[rev-vdW-DF2 on r2SCAN+rVV10 geometries] Ta2O5 (amorphous), one H2O molecule, at one cell's bottleneck, in a ring of 7 Ta and 7 O atoms, centred 1.98 Å from the nearest atom of the undisturbed glass, closest contact H to O 1.80 Å (remark: not checked against measurements; a learned potential made the glass; bonds of the glass change; for the intact gas, which may also react with the glass; one of the path's saddles is unconfirmed, so the barrier may be too low; a lower path may be missing): permeation barrier (highest point on the lowest-barrier path through the glass, relative to the free gas) = 1.18 eV, E_a for diffusion (highest transition state on the easiest route through the glass vs. the most stable site) = 2.17 eV
[rev-vdW-DF2 on r2SCAN+rVV10 geometries] H-free a-SiO_xC_y with 9 at.% C (cell composition Si42C10O64), one Cl2 molecule, at one cell's bottleneck, in a ring of 9 Si and 9 O atoms, centred 2.43 Å from the nearest atom of the undisturbed glass, closest contact Cl to O 2.63 Å (remark: not checked against measurements; the glass is a bond-switching model; for the intact gas, which may also react with the glass): permeation barrier (highest point on the lowest-barrier path through the glass, relative to the free gas) = 0.85 eV, E_a for diffusion (highest transition state on the easiest route through the glass vs. the most stable site) = 1.41 eV
[rev-vdW-DF2 on r2SCAN+rVV10 geometries] phosphosilicate glass (PSG) with P:Si = 1:8 (Si32P4O74 model), one NO molecule, at one cell's bottleneck, in a ring of 7 Si, 2 P and 9 O atoms, centred 1.5 Å from the nearest atom of the undisturbed glass, closest contact N to O 2.16 Å (remark: not checked against measurements; the glass is a bond-switching model; the search can miss sites where the gas takes an electron or reacts): permeation barrier (highest point on the lowest-barrier path through the glass, relative to the free gas) = 0.87 eV, E_a for diffusion (highest transition state on the easiest route through the glass vs. the most stable site) = 1.13 eV
[PBE0-D3(BJ) on r2SCAN+rVV10 geometries] SiO2 (amorphous), one Cl2 molecule (remark: not checked against measurements; a learned potential made the glass): 5-cell median of the bottleneck energy on the easiest permeation path through the glass, relative to the permeant in vacuum = 1.27 eV, median migration energy E_m of 5 model cells (deepest site to the peak of the lowest-barrier path across the glass) = 1.81 eV
[r2SCAN on r2SCAN+rVV10 geometries] organosilica glass (SiCOH) with Si:CH3 = 3:1 (model composition Si30C10O55H30), one CO2 molecule, at one cell's bottleneck, centred 2.36 Å from the nearest atom of the undisturbed glass, closest contact O to H 2.35 Å (remark: not checked against measurements; the glass is a bond-switching model; one of the path's saddles is unconfirmed, so the barrier may be too low): permeation barrier (highest point on the lowest-barrier path through the glass, relative to the free gas) = 0.73 eV, E_a for diffusion (highest transition state on the easiest route through the glass vs. the most stable site) = 0.89 eV
[rev-vdW-DF2 on r2SCAN+rVV10 geometries] OSG (SiCOH) with two methyl groups per three Si atoms (modeled as Si27C18O45H54), one triplet O2 molecule, at one cell's bottleneck, centred 1.9 Å from the nearest atom of the undisturbed glass, closest contact O to H 2.31 Å (remark: not checked against measurements; the glass is a bond-switching model; the search can miss sites where the gas takes an electron or reacts; the gas only turns or shifts at the saddle; the top is approximate, as no saddle converged): permeation barrier (highest point on the lowest-barrier path through the glass, relative to the free gas) = 0.17 eV, E_a for diffusion (highest transition state on the easiest route through the glass vs. the most stable site) = 0.40 eV
[r2SCAN on r2SCAN+rVV10 geometries] hydrogenated amorphous silicon nitride (SiN:H) with 20% H (modelled as Si44N62H26), one NH3 molecule, at one cell's bottleneck, in a ring of 8 Si and 8 N atoms, centred 1.26 Å from the nearest atom of the undisturbed glass, closest contact H to N 1.48 Å (remark: not checked against measurements; the glass is a bond-switching model; for the intact gas, which may also react with the glass): permeation barrier (highest point on the lowest-barrier path through the glass, relative to the free gas) = 2.02 eV, E_a for diffusion (highest transition state on the easiest route through the glass vs. the most stable site) = 2.88 eV
[r2SCAN on r2SCAN+rVV10 geometries] amorphous SiBCN (hydrogen content 8 at.%, cell composition Si28B24N54C8H10), one HF molecule, at one cell's bottleneck, centred 2.46 Å from the nearest atom of the undisturbed glass, closest contact H to C 1.97 Å (remark: not checked against measurements; the glass is a bond-switching model; for the intact gas, which may also react with the glass; the gas reacts beyond the saddle): permeation barrier (highest point on the lowest-barrier path through the glass, relative to the free gas) = 0.03 eV, E_a for diffusion (highest transition state on the easiest route through the glass vs. the most stable site) = 0.74 eV
[r2SCAN on r2SCAN+rVV10 geometries] borophosphosilicate glass with a 3:2:14 molar ratio of boron to phosphorus to silicon (model composition Si28B6P4O75), one NH3 molecule, at one cell's bottleneck, in a ring of 7 Si, 1 B, 1 P and 9 O atoms, centred 2.09 Å from the nearest atom of the undisturbed glass, closest contact H to O 2.24 Å (remark: not checked against measurements; the glass is a bond-switching model; a lower path may be missing): permeation barrier (highest point on the lowest-barrier path through the glass, relative to the free gas) = 0.61 eV, E_a for diffusion (highest transition state on the easiest route through the glass vs. the most stable site) = 1.43 eV
[PBE0-D3(BJ) on r2SCAN+rVV10 geometries] amorphous Si3N4, one Ne atom, at one cell's bottleneck, in a ring of 5 Si and 5 N atoms, centred 1.69 Å from the nearest atom of the undisturbed glass, closest contact Ne to N 2.07 Å (remark: not checked against measurements; a learned potential made the glass): permeation barrier (highest point on the lowest-barrier path through the glass, relative to the free gas) = 4.13 eV, E_a for diffusion (highest transition state on the easiest route through the glass vs. the most stable site) = 3.46 eV
[r2SCAN on r2SCAN+rVV10 geometries] amorphous Si2N2O, one H2O molecule, at one cell's bottleneck, in a ring of 7 Si, 5 N and 2 O atoms, centred 1.79 Å from the nearest atom of the undisturbed glass, closest contact H to O 1.42 Å (remark: not checked against measurements; a learned potential made the glass; for the intact gas, which may also react with the glass): permeation barrier (highest point on the lowest-barrier path through the glass, relative to the free gas) = 2.95 eV, E_a for diffusion (highest transition state on the easiest route through the glass vs. the most stable site) = 3.38 eV
[PBE0-D3(BJ) on r2SCAN+rVV10 geometries] organosilicate glass (SiCOH) with 25% of its bridges as Si-CH2-Si (Si32C16O48H32 model), one He atom, at one cell's bottleneck, in a ring of 8 Si, 2 C and 6 O atoms, centred 1.22 Å from the nearest atom of the undisturbed glass, closest contact He to H 2.13 Å (remark: not checked against measurements; the glass is a bond-switching model): permeation barrier (highest point on the lowest-barrier path through the glass, relative to the free gas) = 0.19 eV, E_a for diffusion (highest transition state on the easiest route through the glass vs. the most stable site) = 0.24 eV